formula & space group & case & functional & result \\
\hline
C28H10F8Se4 & P21/c & on the lattice of C28H10F8S4 & HSE06+D3 & mean distance to the nearest neighbour 1.286 Å; mean distance from the Se site to its 2 nearest neighbours 1.866 Å \\
Ti$_2$Si$_5$C$_7$ & R3m, rhombohedral & -2.25% biaxial strain in the (0001) plane, other dimensions held & r²SCAN & mean distance to the nearest neighbour 1.881 Å; shortest distance from Ti to its first shell of neighbours 1.951 Å; longest distance from Ti to its first shell of neighbours 2.068 Å \\
MnFeCo$_3$Ni$_3$ & P4mm, tetragonal & +3.6% biaxial strain in the (001) plane, other dimensions held & PBEsol & mean distance to the nearest neighbour 2.484 Å; shortest distance from Mn to its first shell of neighbours 2.514 Å; longest distance from Mn to its first shell of neighbours 2.553 Å \\
PbZrN$_2$ & R-3m, rhombohedral & on the lattice of CaZrN2 & r²SCAN & mean distance to the nearest neighbour 2.289 Å; mean distance from the Pb site to its 6 nearest neighbours 2.568 Å \\
HfZr2TaSe8 & P2/m & +2.4% uniaxial strain along [100], other dimensions held & r²SCAN+D3(BJ) & mean distance to the nearest neighbour 2.649 Å; shortest distance from Se to its first shell of neighbours 2.622 Å; longest distance from Se to its first shell of neighbours 2.728 Å \\
MnNiTe$_2$O$_8$ & P-3m1, trigonal & on the lattice of MnNiSe2O8 & HSE06 & mean distance to the nearest neighbour 1.831 Å; mean distance from the Te site to its 4 nearest neighbours 1.778 Å \\
MgB$_2$GeO$_6$ & R-3, rhombohedral & +4.5% shear strain between [1-100] and [0001] & HSE06 & mean distance to the nearest neighbour 1.493 Å; shortest distance from O to its first shell of neighbours 1.373 Å; longest distance from O to its first shell of neighbours 1.375 Å \\
C$_{10}$H$_{10}$Br$_4$N$_2$Pt & C2/m, monoclinic & +1.5% shear strain between [001] and [010] & HSE06+D3 & mean distance to the nearest neighbour 1.346 Å; shortest distance from H to its first shell of neighbours 1.030 Å; longest distance from H to its first shell of neighbours 1.082 Å \\